crystal	space group	experimental value	theory	result
WMoRe₂	P4/mmm, #123	-	GGA-PBE	theoretical density 17.46 g/cm^3; atomization energy per atom 7.50 eV per atom; Fermi-level density of states 0.95 per eV per atom
lanthanum tritelluride	Cmcm, #63	density = 6.88 g/cm³ (orthorhombic (pseudotetragonal))	r²SCAN+rVV10	theoretical density 6.70 g/cm^3; atomization energy per atom 4.19 eV per atom; Fermi-level density of states 0.196 per eV per atom
Dy₄N₂Se₃	C2/m, #12	-	r²SCAN	theoretical density 7.40 g/cm^3; energy relative to competing phases -23 meV/atom
TiNiBe	Cmcm, #63	-	r²SCAN	theoretical density 5.58 g/cm^3; energy relative to competing phases 22 meV/atom; atomization energy per atom 4.76 eV per atom; Fermi-level density of states 0.87 per eV per atom
yttrium borate	R-3c, #167	-	r²SCAN	theoretical density 4.13 g/cm^3; energy relative to competing phases 32 meV/atom; atomization energy per atom 7.11 eV per atom
samarium aluminate perovskite	-	density = 7.18 g/cm³ (perovskite)	HSE06	theoretical density 7.18 g/cm^3; energy relative to competing phases -21 meV/atom
Cu2Te	R-3m	Cu2Te (phase not stated): density = 7.27 g/cm³	rev-vdW-DF2	theoretical density 7.41 g/cm^3; energy relative to competing phases 32 meV/atom; Fermi-level density of states 0.28 per eV per atom
cotunnite PbCl2	Pnma	density = 5.85 g/cm³ (293 K), cohesive energy = 2.756 eV per atom (standard enthalpy of atomisation at 298 K)	GGA-PBE	theoretical density 5.45 g/cm^3; energy relative to competing phases 6 meV/atom; atomization energy per atom 3.13 eV per atom
MoBe₃	R-3m, #166	-	GGA-PBE	theoretical density 5.18 g/cm^3; energy relative to competing phases 232 meV/atom; atomization energy per atom 4.39 eV per atom; Fermi-level density of states 0.37 per eV per atom
Cu2PdO3	Ama2	-	r²SCAN	theoretical density 6.89 g/cm^3; energy relative to competing phases -1 meV/atom; atomization energy per atom 4.13 eV per atom
TlLu₆Sc₅O₁₈	Pc, #7	-	HSE06	theoretical density 7.96 g/cm^3; energy relative to competing phases 65 meV/atom
CaAgBi	P6₃/mmc, #194	-	r²SCAN	theoretical density 7.23 g/cm^3; energy relative to competing phases 40 meV/atom; atomization energy per atom 3.02 eV per atom; Fermi-level density of states 0.03 per eV per atom
Sr3AsTe2	P63/mcm	-	GGA-PBE	theoretical density 4.54 g/cm^3; energy relative to competing phases 164 meV/atom; atomization energy per atom 3.47 eV per atom; Fermi-level density of states 0.26 per eV per atom
α-sodium azide	-	NaN3 (hexagonal, R-3m): density = 1.846 g/cm³ (293 K)	r²SCAN	theoretical density 1.93 g/cm^3; energy relative to competing phases -20 meV/atom; atomization energy per atom 3.99 eV per atom
Na₂TiWO₄	Pmma, #51	-	r²SCAN	theoretical density 6.94 g/cm^3; energy relative to competing phases 117 meV/atom; atomization energy per atom 5.60 eV per atom
cesium chromium tribromide	P6₃/mmc, #194	-	r²SCAN+rVV10	theoretical density 4.68 g/cm^3; energy relative to competing phases -12 meV/atom; atomization energy per atom 3.27 eV per atom; Fermi-level density of states 0.11 per eV per atom
Ca₂TiF₆	Immm, #71	-	r²SCAN	theoretical density 3.52 g/cm^3; atomization energy per atom 5.46 eV per atom
ScMnCo₂	P3m1, #156	-	r²SCAN	theoretical density 6.48 g/cm^3; atomization energy per atom 4.40 eV per atom; Fermi-level density of states 0.55 per eV per atom
NiPS	C2/c, #15	-	r²SCAN	theoretical density 4.13 g/cm^3; energy relative to competing phases -3 meV/atom; atomization energy per atom 4.12 eV per atom
FrRaCrF5	Pmmm	-	r²SCAN+U+rVV10	theoretical density 6.16 g/cm^3; energy relative to competing phases 127 meV/atom
RbAuTe	P6₃/mmc, #194	-	r²SCAN+rVV10	theoretical density 6.92 g/cm^3; energy relative to competing phases -49 meV/atom; atomization energy per atom 3.12 eV per atom; Fermi-level density of states 0.02 per eV per atom
K2CoSe2	Ibam	-	r²SCAN	theoretical density 3.39 g/cm^3; atomization energy per atom 3.30 eV per atom
LaPtSb	F-43m, #216	-	r²SCAN+rVV10	theoretical density 9.59 g/cm^3; energy relative to competing phases 55 meV/atom; atomization energy per atom 5.65 eV per atom
Zr₂Cu	I4/mmm, #139	-	GGA-PBE	theoretical density 6.99 g/cm^3; energy relative to competing phases -41 meV/atom; atomization energy per atom 5.45 eV per atom; Fermi-level density of states 0.57 per eV per atom